Relaxed structures from a DFT study of these cases:
- an N vacancy with added 2 H near the interface of Al2O3 on GaN(0001)
- an N vacancy near the interface of Al2O3 on GaN(0001)

They can include metastable forms and reference structures, such as a clean host or a free molecule. Learned potentials proposed many of the starting structures, and made any amorphous part.

A periodic cell (Al52Ga75H6N74O79, charge -2, net moment 1 μB), relaxed in r2SCAN:
286
Lattice="11.4785 0 0 -0.4415 11.47 0 -0.3313 -0.3754 23.6772" pbc="T T T"
N 7.869 5.499 0.025
N 0.8 10.09 0.026
N 8.746 2.458 0.099
N 2.531 4.006 0.067
N 10.959 4.787 0.11
N 6.971 8.557 0.144
N 6.548 0.173 0.225
N 0.339 1.687 0.172
N 4.759 6.269 0.151
N 1.691 7.066 0.234
N 3.916 9.368 0.183
N 10.052 7.836 0.279
N 9.162 10.891 0.275
Ga 5.167 1.485 0.672
Ga 2.161 2.192 0.694
Ga 7.362 3.74 0.675
Ga 4.322 4.47 0.74
Ga 2.551 10.627 0.746
Ga 10.482 3.011 0.77
Ga 1.229 5.246 0.796
Ga 9.584 6.006 0.806
Ga 6.563 6.752 0.774
Ga 3.488 7.572 0.815
Ga 0.349 8.357 0.834
Ga 5.678 9.83 0.833
Ga 10.973 11.34 0.801
Ga 8.308 0.734 0.854
Ga 8.693 9.084 0.89
N 2.114 2.193 2.647
N 5.191 1.442 2.651
N 10.507 2.973 2.709
N 7.402 3.73 2.66
N 4.324 4.492 2.683
N 1.234 5.262 2.719
N 9.617 6.016 2.743
N 6.539 6.789 2.724
N 3.444 7.562 2.739
N 2.545 10.62 2.698
N 10.957 11.374 2.734
N 8.293 0.693 2.773
N 0.357 8.33 2.757
N 8.729 9.091 2.806
N 5.655 9.855 2.759
Ga 3.435 0.937 3.343
Ga 5.645 3.217 3.334
Ga 2.56 3.974 3.342
Ga 6.511 0.187 3.374
Ga 0.358 1.702 3.364
Ga 8.732 2.489 3.378
Ga 10.957 4.753 3.407
Ga 7.848 5.497 3.371
Ga 4.767 6.271 3.359
Ga 1.677 7.034 3.403
Ga 10.066 7.799 3.405
Ga 6.962 8.567 3.417
Ga 3.872 9.353 3.377
Ga 0.799 10.109 3.408
Ga 9.184 10.885 3.41
N 6.518 0.177 5.315
N 3.431 0.925 5.288
N 0.345 1.698 5.31
N 8.732 2.465 5.322
N 5.654 3.215 5.282
N 2.581 3.955 5.251
N 10.953 4.751 5.335
N 7.842 5.511 5.312
N 4.76 6.288 5.299
N 1.671 7.042 5.318
N 10.063 7.799 5.345
N 3.872 9.357 5.316
N 0.783 10.107 5.34
N 6.969 8.585 5.353
N 9.184 10.878 5.351
Ga 4.315 4.49 5.925
Ga -0.083 -0.076 6.001
Ga 8.286 0.679 5.974
Ga 5.184 1.447 5.952
Ga 2.114 2.214 5.968
Ga 10.505 2.983 5.987
Ga 7.403 3.732 5.969
Ga 9.62 6.002 5.985
Ga 6.523 6.789 5.963
Ga 3.421 7.562 5.954
Ga 0.36 8.304 5.999
Ga 8.754 9.082 5.993
Ga 5.632 9.867 5.971
Ga 2.545 10.627 5.978
Ga 1.296 5.23 6.157
N 8.262 0.643 7.925
N 5.17 1.445 7.898
N 2.114 2.205 7.907
N 10.424 2.921 7.926
N 7.381 3.724 7.921
N 4.34 4.505 7.858
N 9.503 6.011 7.919
N 6.499 6.826 7.902
N 3.431 7.606 7.89
N 0.358 8.339 7.934
N 8.767 9.082 7.939
N 5.626 9.885 7.916
N 2.533 10.637 7.923
N -0.082 -0.071 7.95
Ga 5.599 3.228 8.523
Ga 2.457 4.149 8.451
Ga 4.722 6.299 8.488
Ga 6.972 8.616 8.52
Ga 3.851 9.365 8.543
Ga 6.487 0.198 8.575
Ga 3.406 0.952 8.567
Ga 0.346 1.729 8.597
Ga 8.69 2.424 8.553
Ga 7.775 5.528 8.567
Ga 1.685 6.943 8.568
Ga 10.092 7.749 8.58
Ga 0.782 10.089 8.596
Ga 9.195 10.879 8.576
Ga 10.791 4.719 8.688
H 0.331 6.019 8.693
H 0.85 4.102 8.896
N 4.759 6.336 10.419
N 6.447 0.263 10.538
N 3.381 0.922 10.535
N 8.707 2.434 10.503
N 5.613 3.25 10.466
N 2.625 3.987 10.547
N 7.767 5.539 10.542
N 10.048 7.75 10.549
N 6.971 8.679 10.458
N 3.84 9.376 10.49
N 9.198 10.892 10.53
N 0.319 1.646 10.609
N 1.693 7.038 10.644
N 0.781 10.026 10.571
N 10.767 4.733 10.712
Ga 1.187 5.196 10.975
Ga 2.103 2.237 11.139
Ga 7.375 3.717 11.058
Ga 4.356 4.574 11.08
Ga 6.475 6.883 11.074
Ga 3.462 7.589 11.108
Ga 8.765 9.111 11.08
Ga 5.607 9.928 11.074
Ga 8.252 0.658 11.193
Ga 5.089 1.541 11.197
Ga 10.443 2.909 11.176
Ga 0.327 8.232 11.245
Ga 2.518 10.609 11.188
Ga 9.485 6.029 11.312
Ga -0.52 11.283 11.275
H 8.287 0.578 12.729
O 6.555 7.418 12.843
O 7.314 3.348 12.895
O 4.825 4.832 12.93
O 1.116 4.975 12.854
O 3.877 7.527 12.918
O 9.055 8.978 12.927
O 5.309 10.015 12.898
O 4.657 2.034 13.016
O 1.828 2.362 13.005
O 10.411 2.937 13.14
O -0.264 10.707 13.089
O 2.546 10.827 13.082
O 8.971 6.154 13.173
O 0.188 7.843 13.185
Al 8.11 7.699 13.661
Al 5.621 3.371 13.762
Al 0.571 3.503 13.761
Al 5.274 8.401 13.811
Al 8.744 2.908 13.903
Al 4.025 6.08 13.932
Al 0.83 6.351 13.907
Al 4.131 10.898 13.969
Al 10.561 9.194 14.055
Al 1.125 11.134 14.272
Al 3.001 2.359 14.358
O 8.663 1.342 14.774
O 2.413 6.212 14.768
O -0.31 5.288 14.852
Al 9.33 5.763 14.921
O 6.955 8.635 14.872
O 5.564 0.476 14.996
O 4.138 3.65 14.996
O 4.236 9.43 14.998
O 5.068 6.872 15.092
O 9.624 7.651 15.128
O 3.109 0.728 15.183
O 0.446 0.778 15.168
O 6.649 2.989 15.249
O 8.964 4.041 15.194
O 0.723 9.634 15.233
O 9.45 10.259 15.221
O 1.438 3.121 15.315
Al 10.172 0.513 15.355
Al 7.037 1.183 15.593
O 7.516 5.954 15.698
Al 7.97 9.649 15.944
Al 6.491 7.335 16.138
Al 7.459 4.231 16.306
Al 4.516 0.85 16.49
Al 2.41 6.498 16.511
Al 0.683 1.995 16.59
Al -0.167 5.093 16.631
O 7.259 11.096 16.565
Al 4.338 3.976 16.723
Al 4.066 9.164 16.682
O 10.366 1.459 16.823
O 2.585 8.221 16.865
Al 0.977 9.112 16.886
O 9.721 5.848 16.987
O 0.748 6.504 16.964
Al 9.613 7.632 17.026
O 7.966 8.299 17.108
O 6.157 1.442 17.211
O 3.83 2.374 17.278
O 5.918 4.522 17.388
O 3.233 5.231 17.423
O 5.329 8.071 17.368
O 10.771 8.916 17.443
O 0.017 3.571 17.485
O 3.987 10.767 17.466
O 8.516 3.822 17.781
Al 9.588 2.466 18.004
Al 7.16 0.374 18.078
O 1.529 1.402 18.105
O 1.564 9.869 18.471
O 8.515 1.198 18.74
Al 9.064 5.369 18.699
Al 3.305 2.325 18.96
O 9.702 7.251 19.026
Al 5.076 7.686 19.077
Al 10.271 9.305 19.128
Al 1.538 -0.009 19.199
Al 5.895 4.641 19.211
O 2.143 3.685 19.338
O 5.918 10.808 19.258
O -0.623 11.028 19.308
Al 0.322 3.484 19.366
O 10.717 4.973 19.435
Al 2.934 5.328 19.37
O 4.653 6.02 19.43
O 3.754 8.828 19.423
O 8.686 10.137 19.353
Al 4.102 10.668 19.361
O 10.582 2.208 19.488
O 1.69 6.653 19.48
O 3.402 0.612 19.599
Al 1.953 8.46 19.648
Al 9.873 0.514 19.672
O 4.809 3.273 19.674
O 7.541 5.219 19.704
Al -0.183 6.677 19.81
O 6.509 8.1 19.937
Al 7.121 9.692 19.862
O 0.13 8.515 20.079
O 1.586 -0.271 21.131
O 6.741 2.092 21.323
O 0.543 3.635 21.296
O 3.053 5.135 21.296
O 3.989 10.632 21.321
O 9.329 0.638 21.402
O 3.404 2.288 21.545
O 5.813 4.776 21.516
O 10.791 6.322 21.549
O 2.052 8.666 21.467
Al 5.245 2.939 21.557
O 8.97 3.861 21.567
O 7.247 9.767 21.631
Al 3.169 0.463 21.679
Al 7.61 5.137 21.655
O 8.028 6.927 21.719
O 4.836 7.651 21.731
O 10.028 9.269 21.722
Al 0.485 9.6 21.765
Al 8.351 2.139 21.895
Al 2.239 3.646 21.865
Al 10.615 4.523 21.914
Al 6.64 8.076 21.892
Al 4.485 5.901 21.974
Al 3.675 9.014 22.014
Al 9.637 7.53 22.136
Al 8.77 10.486 22.139
H -0.019 1.288 22.829
H 6.254 -0.234 22.881
H 1.356 6.72 22.891
N 3.1 0.509 23.64
N 5.269 2.864 23.628

A periodic cell (Al52Ga75H6N74O79, charge -1), relaxed in r2SCAN:
286
Lattice="11.4785 0 0 -0.4415 11.47 0 -0.3313 -0.3754 23.6772" pbc="T T T"
N 7.855 5.496 0.021
N 0.795 10.09 0.028
N 8.732 2.452 0.092
N 2.525 4.004 0.074
N 10.949 4.784 0.107
N 6.966 8.554 0.147
N 6.539 0.173 0.225
N 0.342 1.68 0.172
N 4.751 6.263 0.157
N 1.686 7.065 0.235
N 3.909 9.37 0.184
N 10.045 7.837 0.274
N 9.158 10.887 0.28
Ga 5.159 1.484 0.676
Ga 2.158 2.194 0.704
Ga 10.473 2.996 0.741
Ga 7.353 3.737 0.668
Ga 4.311 4.469 0.749
Ga 2.545 10.629 0.747
Ga 8.3 0.728 0.847
Ga 1.222 5.245 0.785
Ga 9.569 6.009 0.781
Ga 6.556 6.75 0.77
Ga 3.486 7.575 0.806
Ga 0.341 8.359 0.822
Ga 5.673 9.829 0.827
Ga 10.969 11.335 0.801
Ga 8.688 9.081 0.888
N 5.184 1.442 2.66
N 2.112 2.207 2.669
N 10.495 2.945 2.68
N 7.393 3.728 2.661
N 4.304 4.492 2.706
N 1.22 5.267 2.719
N 9.597 6.024 2.718
N 6.534 6.788 2.724
N 3.448 7.569 2.734
N 0.352 8.336 2.749
N 2.54 10.628 2.707
N 10.96 11.371 2.739
N 8.288 0.682 2.769
N 8.732 9.086 2.808
N 5.656 9.854 2.757
Ga 5.638 3.217 3.336
Ga 10.912 4.733 3.316
Ga 6.508 0.185 3.371
Ga 3.429 0.943 3.354
Ga 0.356 1.696 3.362
Ga 8.72 2.477 3.36
Ga 2.542 3.986 3.357
Ga 7.84 5.496 3.361
Ga 4.766 6.276 3.356
Ga 1.681 7.056 3.36
Ga 10.067 7.793 3.397
Ga 6.964 8.567 3.411
Ga 3.874 9.363 3.369
Ga 0.799 10.107 3.414
Ga 9.185 10.88 3.405
N 10.878 4.704 5.224
N 6.517 0.18 5.313
N 3.418 0.954 5.309
N 0.356 1.689 5.316
N 8.719 2.449 5.306
N 5.634 3.226 5.287
N 2.523 4.015 5.319
N 7.848 5.507 5.309
N 4.772 6.294 5.298
N 1.692 7.063 5.285
N 10.086 7.781 5.346
N 6.984 8.585 5.349
N 3.878 9.373 5.31
N 9.199 10.87 5.35
N 0.794 10.091 5.355
Ga 4.312 4.512 5.943
Ga 1.154 5.293 5.865
Ga 3.454 7.578 5.946
Ga -0.069 -0.09 6.007
Ga 8.29 0.664 5.965
Ga 5.187 1.45 5.957
Ga 2.104 2.237 6.007
Ga 10.489 2.944 5.955
Ga 7.402 3.727 5.958
Ga 9.622 5.988 5.969
Ga 6.541 6.791 5.956
Ga 0.377 8.292 6.018
Ga 8.773 9.073 5.986
Ga 5.646 9.867 5.966
Ga 2.553 10.639 5.984
H 0.546 5.433 7.319
N 8.293 0.621 7.914
N 5.188 1.446 7.902
N 10.446 2.849 7.902
N 7.43 3.718 7.907
N 4.4 4.519 7.867
N 9.607 5.977 7.93
N 6.584 6.819 7.896
N 3.542 7.643 7.871
N 8.824 9.061 7.933
N 5.673 9.886 7.908
N 2.552 10.657 7.93
N -0.027 -0.116 7.96
N 2.121 2.308 7.954
N 0.448 8.202 7.967
Ga 8.707 2.394 8.547
Ga 5.649 3.227 8.516
Ga 4.808 6.316 8.485
Ga 7.019 8.616 8.516
Ga 3.896 9.395 8.543
Ga 6.516 0.193 8.563
Ga 3.412 0.986 8.583
Ga 0.382 1.693 8.619
Ga 2.586 4.232 8.627
Ga 10.788 4.616 8.634
Ga 7.841 5.513 8.572
Ga 1.881 6.829 8.557
Ga 10.137 7.736 8.595
Ga 0.832 10.02 8.612
Ga 9.232 10.864 8.576
H 0.859 4.315 8.825
N 5.646 3.252 10.447
N 4.792 6.327 10.417
N 6.491 0.247 10.513
N 3.405 0.925 10.544
N 8.738 2.431 10.492
N 7.804 5.531 10.537
N 7.006 8.67 10.451
N 3.865 9.374 10.489
N 9.232 10.884 10.525
N 0.356 1.645 10.631
N 2.65 3.973 10.614
N 1.704 7.018 10.62
N 10.078 7.742 10.554
N 0.813 10.011 10.582
N 10.807 4.742 10.651
Ga 1.211 5.195 11.008
Ga 7.403 3.711 11.061
Ga 4.403 4.566 11.102
Ga 6.512 6.877 11.074
Ga 3.487 7.582 11.095
Ga 8.794 9.106 11.085
Ga 5.642 9.919 11.064
Ga 8.285 0.651 11.187
Ga 5.149 1.523 11.174
Ga 2.139 2.22 11.216
Ga 10.469 2.911 11.171
Ga 2.548 10.612 11.201
Ga 9.515 6.022 11.312
Ga 0.356 8.223 11.251
Ga -0.492 11.274 11.283
H 8.32 0.58 12.721
O 6.581 7.406 12.841
O 7.328 3.362 12.892
O 4.816 4.797 12.949
O 1.089 5.001 12.86
O 3.892 7.515 12.903
O 9.078 8.974 12.927
O 5.347 10.005 12.885
O 4.801 1.936 12.959
O 1.825 2.413 13.073
O 10.395 2.964 13.121
O -0.244 10.717 13.095
O 2.564 10.849 13.097
O 9 6.144 13.166
O 0.211 7.855 13.189
Al 8.136 7.694 13.667
Al 5.613 3.313 13.752
Al 0.512 3.563 13.795
Al 5.294 8.391 13.808
Al 8.731 2.902 13.904
Al 4.032 6.076 13.929
Al 0.83 6.368 13.931
Al 4.175 10.903 13.933
Al 10.577 9.208 14.061
Al 1.135 11.156 14.296
Al 2.842 2.404 14.54
O 8.645 1.333 14.771
O -0.308 5.254 14.845
O 2.421 6.202 14.767
Al 9.326 5.747 14.927
O 6.965 8.628 14.869
O 5.53 0.47 15.024
O 4.113 3.601 15.005
O 4.247 9.429 14.975
O 5.077 6.868 15.082
O 9.635 7.633 15.124
O 0.414 0.795 15.175
O 3.037 0.755 15.242
O 6.642 2.981 15.247
O 8.969 4.023 15.203
O 0.719 9.65 15.241
O 9.444 10.248 15.224
Al 10.143 0.504 15.367
O 1.354 3.158 15.382
Al 7.016 1.178 15.602
O 7.52 5.944 15.689
Al 7.963 9.646 15.953
Al 6.497 7.327 16.137
Al 7.456 4.223 16.307
Al 4.491 0.842 16.505
Al 2.412 6.489 16.514
Al 0.62 1.97 16.637
Al -0.172 5.057 16.635
O 7.249 11.096 16.57
Al 4.344 3.965 16.731
Al 4.063 9.159 16.66
O 10.324 1.422 16.855
O 0.751 6.464 16.95
O 2.576 8.218 16.853
Al 0.98 9.129 16.894
O 9.725 5.833 16.985
Al 9.618 7.619 17.024
O 7.969 8.285 17.103
O 6.138 1.441 17.221
O 3.81 2.372 17.289
O 5.917 4.521 17.386
O 3.237 5.221 17.422
O 5.324 8.066 17.359
O 10.776 8.902 17.444
O -0.046 3.543 17.516
O 3.971 10.753 17.465
O 8.501 3.819 17.788
Al 9.57 2.464 18.029
Al 7.145 0.374 18.087
O 1.5 1.397 18.125
O 1.56 9.868 18.482
Al 9.056 5.365 18.703
O 8.491 1.198 18.765
Al 3.294 2.326 18.975
O 9.698 7.239 19.023
Al 5.068 7.683 19.07
Al 10.263 9.296 19.127
Al 1.526 -0.015 19.215
Al 5.886 4.642 19.211
O 2.125 3.683 19.34
O 8.675 10.127 19.348
O 5.902 10.799 19.258
O -0.634 11.016 19.317
Al 0.304 3.469 19.389
Al 2.925 5.323 19.372
O 4.644 6.019 19.431
O 3.745 8.818 19.431
Al 4.086 10.659 19.359
O 10.563 2.193 19.514
O 10.702 4.962 19.461
O 1.68 6.648 19.476
O 3.391 0.609 19.601
Al 9.857 0.499 19.677
O 4.796 3.277 19.675
O 7.531 5.219 19.707
Al 1.944 8.452 19.654
Al -0.189 6.67 19.815
O 6.497 8.096 19.938
Al 7.109 9.689 19.864
O 0.121 8.508 20.082
O 1.577 -0.272 21.14
O 6.723 2.085 21.328
O 0.535 3.623 21.309
O 3.042 5.132 21.301
O 3.977 10.629 21.325
O 9.315 0.627 21.408
O 3.395 2.287 21.547
O 5.802 4.772 21.519
O 2.042 8.66 21.473
Al 5.232 2.939 21.556
O 8.956 3.856 21.569
Al 7.599 5.133 21.65
O 10.788 6.323 21.556
O 7.238 9.76 21.634
Al 3.162 0.46 21.682
O 8.02 6.923 21.72
O 4.828 7.646 21.741
O 10.021 9.268 21.725
Al 0.475 9.596 21.764
Al 8.338 2.131 21.886
Al 2.231 3.643 21.87
Al 10.603 4.521 21.904
Al 6.631 8.071 21.89
Al 4.476 5.897 21.975
Al 3.667 9.011 22.011
Al 9.628 7.53 22.13
Al 8.761 10.479 22.143
H 0.003 1.272 22.828
H 6.24 -0.231 22.881
H 1.351 6.72 22.892
N 3.092 0.512 23.65
N 5.257 2.865 23.639

A periodic cell (Al52Ga75H6N74O79, charge -1), relaxed in r2SCAN:
286
Lattice="11.4785 0 0 -0.4415 11.47 0 -0.3313 -0.3754 23.6772" pbc="T T T"
N 7.853 5.498 0.02
N 0.79 10.096 0.017
N 8.728 2.457 0.091
N 2.521 4.008 0.071
N 10.946 4.789 0.101
N 4.75 6.264 0.149
N 6.961 8.555 0.142
N 6.535 0.178 0.22
N 0.336 1.686 0.167
N 1.684 7.071 0.228
N 3.907 9.376 0.174
N 10.039 7.839 0.267
N 9.151 10.888 0.275
Ga 5.156 1.489 0.672
Ga 2.153 2.198 0.697
Ga 10.468 3.003 0.739
Ga 7.349 3.741 0.67
Ga 4.307 4.473 0.746
Ga 2.541 10.632 0.735
Ga 8.297 0.733 0.844
Ga 1.218 5.25 0.779
Ga 9.566 6.011 0.78
Ga 6.552 6.751 0.769
Ga 3.489 7.58 0.793
Ga 0.334 8.366 0.807
Ga 5.671 9.833 0.821
Ga 10.962 11.34 0.79
Ga 8.683 9.082 0.884
N 5.182 1.449 2.656
N 2.106 2.21 2.662
N 10.491 2.957 2.678
N 7.387 3.733 2.664
N 4.298 4.495 2.704
N 1.219 5.278 2.714
N 9.597 6.025 2.717
N 6.53 6.786 2.725
N 3.459 7.577 2.718
N 0.343 8.348 2.732
N 2.538 10.631 2.694
N 10.951 11.375 2.728
N 8.286 0.689 2.765
N 8.726 9.087 2.803
N 5.658 9.861 2.751
Ga 3.428 0.946 3.343
Ga 5.631 3.224 3.341
Ga 10.914 4.74 3.322
Ga 1.686 7.079 3.325
Ga 6.506 0.192 3.366
Ga 0.347 1.699 3.35
Ga 8.718 2.483 3.36
Ga 2.536 3.988 3.351
Ga 7.841 5.5 3.367
Ga 4.762 6.275 3.36
Ga 10.064 7.796 3.391
Ga 6.958 8.566 3.409
Ga 3.875 9.371 3.358
Ga 0.795 10.117 3.399
Ga 9.178 10.881 3.398
N 10.894 4.711 5.237
N 1.705 7.111 5.237
N 6.517 0.188 5.309
N 3.417 0.953 5.295
N 0.341 1.684 5.299
N 8.719 2.459 5.306
N 5.619 3.235 5.295
N 2.5 4.01 5.316
N 7.855 5.509 5.315
N 4.761 6.286 5.308
N 10.084 7.782 5.341
N 6.975 8.578 5.347
N 3.884 9.385 5.299
N 0.79 10.107 5.34
N 9.186 10.866 5.343
Ga 1.161 5.335 5.816
Ga 3.455 7.594 5.93
Ga 11.393 -0.089 5.992
Ga 8.289 0.673 5.963
Ga 5.182 1.452 5.954
Ga 2.087 2.215 5.985
Ga 10.492 2.948 5.962
Ga 7.393 3.732 5.958
Ga 4.276 4.503 5.965
Ga 9.635 5.985 5.993
Ga 6.535 6.78 5.963
Ga 0.372 8.31 5.983
Ga 8.764 9.066 5.981
Ga 5.65 9.874 5.958
Ga 2.551 10.64 5.974
H 0.754 5.721 7.278
N 8.297 0.637 7.91
N 5.181 1.442 7.899
N 2.089 2.15 7.928
N 10.466 2.853 7.902
N 7.394 3.72 7.905
N 4.235 4.482 7.894
N 9.695 5.925 7.943
N 6.564 6.777 7.904
N 3.548 7.677 7.863
N 0.395 8.294 7.946
N 8.801 9.038 7.928
N 5.687 9.895 7.9
N 2.55 10.629 7.923
N -0.512 11.338 7.944
Ga 8.717 2.427 8.539
Ga 5.592 3.244 8.506
H 2.219 5.679 8.469
Ga 4.754 6.272 8.48
Ga 6.998 8.587 8.509
Ga 3.926 9.417 8.54
Ga 6.528 0.207 8.559
Ga 3.426 0.935 8.586
Ga 0.336 1.645 8.619
Ga 11.13 4.578 8.605
Ga 7.897 5.494 8.561
Ga 1.826 7.189 8.614
Ga 10.113 7.71 8.59
Ga 0.806 10.081 8.616
Ga 9.2 10.845 8.571
Ga 2.33 3.973 8.665
N 5.636 3.249 10.437
N 4.771 6.315 10.412
N 6.993 8.656 10.443
N 6.49 0.244 10.508
N 3.401 0.918 10.548
N 8.736 2.433 10.484
N 7.807 5.525 10.526
N 3.865 9.377 10.487
N 9.218 10.871 10.52
N 0.343 1.623 10.634
N 2.622 3.945 10.622
N 10.836 4.729 10.648
N 1.694 7.053 10.61
N 10.073 7.737 10.55
N 0.806 10.017 10.584
Ga 7.396 3.708 11.049
Ga 1.208 5.201 10.995
Ga 4.38 4.55 11.083
Ga 6.504 6.859 11.057
Ga 3.495 7.585 11.101
Ga 8.78 9.093 11.078
Ga 5.645 9.917 11.062
Ga 8.284 0.655 11.178
Ga 5.148 1.52 11.168
Ga 2.121 2.194 11.24
Ga 10.468 2.914 11.159
Ga 2.544 10.609 11.208
Ga 9.525 5.999 11.291
Ga 0.332 8.239 11.27
Ga -0.513 11.267 11.292
H 8.326 0.585 12.713
O 6.566 7.395 12.827
O 7.321 3.363 12.883
O 4.798 4.788 12.935
O 1.117 5.019 12.858
O 3.874 7.507 12.906
O 9.068 8.968 12.921
O 5.343 9.995 12.882
O 4.809 1.924 12.952
O 1.811 2.411 13.088
O 10.392 2.968 13.116
O -0.254 10.708 13.098
O 2.558 10.847 13.102
O 8.997 6.142 13.158
O 0.211 7.86 13.19
Al 8.122 7.683 13.65
Al 5.604 3.311 13.739
Al 0.502 3.583 13.79
Al 5.286 8.378 13.804
Al 8.728 2.904 13.892
Al 4.02 6.061 13.928
Al 0.832 6.374 13.934
Al 4.174 10.894 13.928
Al 10.561 9.203 14.068
Al 1.124 11.158 14.3
Al 2.817 2.414 14.563
O 8.632 1.336 14.765
O -0.312 5.252 14.831
O 2.417 6.208 14.777
Al 9.321 5.747 14.916
O 6.958 8.619 14.858
O 5.516 0.467 15.023
O 4.097 3.609 15.001
O 4.241 9.421 14.971
O 5.074 6.858 15.073
O 9.642 7.634 15.119
O 0.399 0.797 15.171
O 6.626 2.984 15.241
O 8.963 4.021 15.195
O 0.713 9.654 15.243
O 9.432 10.248 15.22
O 3.017 0.763 15.252
Al 10.128 0.504 15.362
O 1.331 3.17 15.389
Al 7.003 1.18 15.595
O 7.517 5.943 15.678
Al 7.951 9.642 15.945
Al 6.491 7.321 16.13
Al 7.451 4.222 16.298
Al 4.478 0.842 16.503
Al 2.402 6.488 16.522
Al 0.602 1.966 16.636
Al -0.18 5.045 16.624
O 7.237 11.093 16.561
Al 4.342 3.968 16.727
Al 4.055 9.156 16.657
O 10.309 1.414 16.855
O 2.564 8.218 16.858
Al 0.974 9.14 16.896
O 9.719 5.83 16.976
O 0.742 6.447 16.954
Al 9.616 7.617 17.018
O 7.964 8.28 17.093
O 6.129 1.44 17.215
O 3.803 2.377 17.286
O 5.914 4.526 17.381
O 3.236 5.223 17.424
O 5.316 8.061 17.352
O 10.772 8.901 17.442
O -0.069 3.535 17.516
O 3.961 10.751 17.459
O 8.492 3.818 17.782
Al 9.563 2.466 18.026
Al 7.138 0.373 18.079
O 1.487 1.398 18.12
O 1.556 9.874 18.483
Al 9.052 5.364 18.696
O 8.481 1.198 18.762
Al 3.294 2.332 18.974
O 9.694 7.236 19.015
Al 5.063 7.683 19.065
Al 10.255 9.296 19.124
Al 1.517 -0.01 19.213
Al 5.884 4.645 19.206
O 2.118 3.684 19.335
O 8.666 10.127 19.342
O 5.894 10.8 19.251
O -0.642 11.016 19.317
Al 0.297 3.466 19.387
Al 2.921 5.323 19.369
O 4.641 6.02 19.431
O 3.74 8.819 19.426
Al 4.078 10.661 19.353
O 10.553 2.192 19.515
O 10.695 4.96 19.46
O 1.676 6.649 19.472
O 3.386 0.614 19.595
Al 1.939 8.453 19.649
Al 9.847 0.499 19.673
O 4.793 3.28 19.671
O 7.528 5.219 19.703
Al -0.194 6.669 19.808
O 6.493 8.096 19.932
Al 7.101 9.691 19.859
O 0.115 8.508 20.076
O 1.572 -0.266 21.135
O 6.717 2.085 21.326
O 0.531 3.623 21.306
O 3.038 5.133 21.296
O 3.972 10.634 21.317
O 9.306 0.627 21.405
O 3.392 2.291 21.542
O 5.8 4.772 21.515
O 10.783 6.325 21.55
O 2.037 8.665 21.466
Al 5.229 2.942 21.555
O 8.951 3.857 21.566
Al 7.595 5.134 21.646
O 7.23 9.761 21.629
Al 3.158 0.465 21.676
O 8.015 6.924 21.714
O 4.824 7.648 21.735
O 10.014 9.269 21.717
Al 0.469 9.601 21.755
Al 8.333 2.133 21.884
Al 2.226 3.646 21.866
Al 10.598 4.524 21.897
Al 6.626 8.071 21.886
Al 4.473 5.899 21.967
Al 3.663 9.014 22.002
Al 9.622 7.531 22.123
Al 8.753 10.48 22.138
H -0.005 1.281 22.823
H 6.237 -0.224 22.877
H 1.349 6.723 22.885
N 3.089 0.517 23.643
N 5.253 2.869 23.637
